Computed values

GGA-PBEsol gives PtI2Br (space group No. 15) a ΔEf of -0.4 eV/atom.

PET-OMAD-S (machine-learned potential) predicts that InGaSb2Se2Te4 (space group Pm) (remark: doubtful: it includes the strain energy of another functional's geometry) has a formation energy referenced to the R3m phases of InSbSeTe2 and GaSbSeTe2 of 11.54 meV per atom.

HSE gives As incorporated on the Te sublattice in palladium telluride PdTe (space group No. 166) (substituted fraction x = 1/14) (remark: doubtful: it includes the strain energy of another functional's geometry) a ΔE_sub of 0.5 eV.

rVV10 gives a neutral Se monovacancy (next to 2 Ti and 1 Zr) in ordered Zr0.5Ti0.5Se2 (space group No. 12) (36-atom supercell) an electronic DOS in a window of about ±0.4 eV centered on the Fermi energy of 0.435 states/eV per atom.

r²SCAN gives Fe incorporated on the Nb sublattice in MoNbSe2Te2 (space group No. 187) (substituted fraction x = 1/4) (remark: doubtful: a missing or small moment may come from starting with too little spin, or none) an electronic DOS in a window of about ±0.4 eV centered on the Fermi energy of 0.407 states/eV per atom.

GGA-PBEsol gives intermetallic Ru9Ir (space group No. 187) an elastic stiffness coefficient c44 of 196.1 GPa and an isotropic Poisson ratio (VRH) of 0.250.

DFT-LDA gives CoSiGe (space group No. 129) an electronic DOS in a window of about ±0.4 eV centered on the Fermi energy of 0.466 states/eV per atom.

AM05 predicts that Al6P2As3Sb (space group No. 156) has a theoretical largest eigenvalue gap in the neighborhood of the Fermi level of 0.506 eV and a theoretical E_LUMO − E_HOMO of 0.506 eV.

BEEF-vdW gives Y2Cu2GeSn (space group No. 156) (remark: doubtful: it includes the strain energy of another functional's geometry) a ΔEf of -0.6 eV/atom.

GGA-PBEsol gives the (010) surface of In3Al2P3Sb2 (space group Cm) (4.2 Å film) a surface energy σ of 0.5 J/m^2.

r2SCAN+rVV10 predicts that a neutral Sr monovacancy (site 1 of 2) in strontium hafnium niobium oxide Sr3HfNb2O9 (space group No. 123) (30-atom cell, chemical potentials of the pure elements) has a defect formation enthalpy ΔHf of 2.8 eV.

r2SCAN+SOC predicts that a (11-20) slab of strontium copper phosphide SrCuP (space group No. 187) (thickness t = 14.1 Å) has an electronic DOS in a window of about ±0.2 eV centered on the Fermi energy of 0.080 states/eV per atom.

r2SCAN+SOC predicts that P substituting for Se (6-fold site) in Nb3Se4 (space group P63/m) (1 in 24) (remark: doubtful: it includes the strain energy of another functional's geometry) has a ΔE_sub of 0.1 eV.

r2SCAN+SOC predicts that Ge incorporated on the As sublattice in GaIn3P2As2 (space group No. 42) (substituted fraction x = 1/8) has a theoretical largest eigenvalue gap in the neighborhood of the Fermi level of 0.482 eV and a theoretical E_LUMO − E_HOMO of 0.000 eV.

WC predicts that a (110) slab of intermetallic La2AgCu (space group No. 26) (thickness t = 11.0 Å) has an electronic DOS in a window of about ±0.2 eV centered on the Fermi energy of 1.111 states/eV per atom.

MN12-L predicts that the magnesium ruthenium silicide MgRuSi4 (space group No. 69) has an electronic DOS in a window of about ±0.4 eV centered on the Fermi energy of 0.132 states/eV per atom.

HSE gives a neutral Mg monovacancy in Ag2MgSiS4 (space group No. 121) (32-atom supercell) a theoretical largest eigenvalue gap in the neighborhood of the Fermi level of 2.014 eV, a theoretical E_LUMO − E_HOMO of 0.000 eV, a net magnetic moment of the simulation cell (spin only) of 2 μB and a max. atomic spin moment ms of 0.157 μB.

r2SCAN+SOC predicts that a (010) slab of iridium telluride IrTe5 (space group No. 12) (thickness t = 8.1 Å) has a work function of 4.9 eV.

r2SCAN+D3(BJ)-ATM+SOC gives Si incorporated on the Ga sublattice (site 2 of 2) in ordered Ga0.375Al0.625P (space group No. 38) (substituted fraction x = 1/6) (remark: doubtful) a ΔE_sub of 1.5 eV.

r2SCAN+rVV10 predicts that Br incorporated on the Se sublattice (site 1 of 2) in La8As3PSe4 (space group No. 166) (substituted fraction x = 1/8) has an electronic DOS in a window of about ±0.4 eV centered on the Fermi energy of 0.438 states/eV per atom.

HSE gives Sn substituting for Sb in Y8Sb3Te4S (space group R-3m) (1 in 6) an electronic DOS in a window of about ±0.4 eV centered on the Fermi energy of 0.359 states/eV per atom.

r²SCAN predicts that In incorporated on the Cd sublattice in sodium cadmium germanide Na6CdGe2 (space group No. 12) (substituted fraction x = 1/4) has a lattice constant a of 10.05 Å, a lattice constant b of 5.201 Å, a c-axis lattice parameter of 9.141 Å, an average bond length at the dopant site (2 nearest neighbors) of 2.579 Å and a ΔV_atom/V_atom of 0.142 %.

HSE gives a (001) slab of intermetallic La3Y2Au3 (space group No. 71) (thickness t = 10.9 Å) (remark: doubtful: it includes the strain energy of another functional's geometry) a surface energy σ of 1.3 J/m^2.

r²SCAN gives Y3PtGa3Sn2 (space group P-62m) an electronic DOS in a window of about ±0.2 eV centered on the Fermi energy of 0.426 states/eV per atom.